DFT results

Within GGA-PBEsol, tetragonal BaY$_{4}$In$_{5}$(110) (P4/mmm, no. 123) (10.7 Å film) is found to have a work function of 3.31 eV.
I substituting for Se (site 3 of 3) in a sheet of VPtSe3Te (16.7% I) was studied in HSE06 hybrid DFT (remark: doubtful: this k-mesh is coarse for a metal), where its work function equals 4.77 eV.